Computed values

According to PBEsol at r²SCAN's lattice, a nitrogen interstitial (Nᵢ) in bixbyite In₂O₃ (Ia3̄) (charge 0, C1 symmetry, local vibrational mode: the highest of 3, mainly a stretch of O-N) (remark: its lab check passed, but had no case like this) has a harmonic wavenumber of 1155 cm-1.
According to RPBE at r²SCAN's lattice, C on Si's site next to Mg on Si's site in β-Si3N4 (P63/m) (charge -1, C1 symmetry, local vibrational mode: the highest of 3 found about its light atoms, mainly a stretch of N-C) (remark: further local modes may be missing) has a harmonic wavenumber of 1439 cm-1.
According to PBEsol at r²SCAN's lattice, a carbon–carbon defect pair (C_O–C_O) in monoclinic HfO₂ (P2₁/c) (charge -1, at a 4-fold site of O and a 3-fold site of O, C1 symmetry, local vibrational mode: the only one, mainly a stretch of C-C) (remark: its lab check passed, but had no case like this) has a harmonic wavenumber of 1097 cm-1.
At the PBEsol level, the band of the antisymmetric Si-H stretch of SiH3 bonded to Si (one mode per cell) at the reacting site after the step Si2H6(g) → Si2H5* + H* (at the two atoms of one dimer (bare Si and bare C)) on clean Si(001)-(2×1) surface (2.4 nm² cell) (remark: the product may have lower forms) shows a harmonic wavenumber of 2139 cm-1.
According to r²SCAN+rVV10, the band of the antisymmetric deformation of CH3 bonded to Si (4 modes per cell) at the reacting site after the step O-H* + SiMe3Cl → O-SiMe2Cl* + CH4 on amorphous SiO2 with 4.1 OH per nm² (1.5 nm² cell) (remark: such values missed their lab check in r2SCAN+rVV10; one small patch, and a learned potential made the glass; the product may have lower forms) has a harmonic wavenumber (intensity-weighted mean) of 1439 cm-1 and a harmonic wavenumber with D in place of H of 1037 cm-1.
At the RPBE at r²SCAN's lattice level, a carbon–titanium defect pair (C_Si–Ti_Si) in 4H-SiC (4H polytype, charge 0, C1 symmetry, local vibrational mode: the highest of 5 found about its light atoms, mostly of atoms other than the defect's C, in a phonon gap) (remark: its lab check passed, but had no case like this; the defect has a further local mode, which wasn't calculated) shows a harmonic wavenumber of 720 cm-1.
According to r²SCAN+rVV10, the band of the bend of OH bonded to two Al (one mode per cell) at the reacting site after the step O-HfCl3* + H2O → O-HfCl2(OH)* + HCl (earlier: HfCl4 binds at O-H and loses Cl as HCl) on hydroxyl-terminated α-Al₂O₃(0001) (15.3 μ-OH/nm²) (1.4 nm² cell) (remark: such values missed their lab check in r2SCAN+rVV10; the product may have lower forms) has a harmonic wavenumber of 973 cm-1 and a harmonic wavenumber with D in place of H of 733 cm-1.
According to PBEsol, the band of the antisymmetric Si-H stretch of SiH3 bonded to Si (one mode per cell) at the reacting site after the step SiH4(g) → SiH3* + H* (at the two atoms of one dimer (bare Si and bare Si)) on clean Si0.75Ge0.25(001)-2×1 (2.4 nm² cell) (remark: the product may have lower forms) has a harmonic wavenumber of 2150 cm-1.
At the PBEsol at r²SCAN's lattice level, Si on As's site next to Si on Ga's site in zinc-blende GaAs (F-43m) (charge 0, C3v symmetry, local vibrational mode: the 2nd highest of 4, 2-fold degenerate) shows a harmonic wavenumber (64-site cell, one k-point) of 384 cm-1.
At the ωB97X-D3(BJ) level, gaseous SiOI2⁻ (doublet, anion of: diiodooxosilicon) shows a harmonic wavenumber (mode 1 of 6 in ascending order) of 67 cm-1, a harmonic wavenumber (mode 2 of 6 in ascending order) of 162 cm-1, a harmonic wavenumber (mode 3 of 6 in ascending order) of 192 cm-1, a harmonic wavenumber (mode 4 of 6 in ascending order) of 308 cm-1, a harmonic wavenumber (mode 5 of 6 in ascending order) of 344 cm-1 and a harmonic wavenumber (mode 6 of 6 in ascending order) of 1155 cm-1.
According to PBEsol at r²SCAN's lattice, a boron–hydrogen defect pair (B_Be–Hᵢ) in bromellite (BeO) (charge -2, C1 symmetry, local vibrational mode: the 3rd highest of 3, a bend or wag of H across its bond to B) has a harmonic wavenumber of 1100 cm-1.
At the r2SCAN level, a carbon–hydrogen defect pair (Cᵢ–Hᵢ) in diamond (C) (charge +1, Cs symmetry, local vibrational mode: the 4th highest of 6 found about its light atoms, a bend or wag of H across its bond to C) shows a harmonic wavenumber of 1741 cm-1.
According to r²SCAN+rVV10, the band of the Ge-O stretch of OH bonded to Ge (4 modes per cell) on (OH + H)/Ge(100)-(2×1) with one pair on every dimer and all pairs oriented alike along the row (1.3 nm² cell) has a harmonic wavenumber (intensity-weighted mean) of 657 cm-1 and a harmonic wavenumber with D in place of H of 644 cm-1.
According to HSE06 at r²SCAN's lattice, a niobium–silicon defect pair (Nb_Zr–Si_Zr) in monoclinic ZrO₂ (P2₁/c) (charge -1, C1 symmetry, local vibrational mode: the 2nd highest of 2, mainly a stretch of O-Si) (remark: its lab check passed, but had no case like this) has a harmonic wavenumber of 869 cm-1.
At the HSE06 at r²SCAN's lattice level, a vacancy–hydrogen defect pair (V_O–Hᵢ) in copper oxide Cu₂O (Pn3̄m) (charge +1, D2d but nearly Td symmetry, local vibrational mode: the 2nd highest of 2) (remark: the H fills the vacancy) shows a harmonic wavenumber (72-site cell, one k-point) of 1260 cm-1.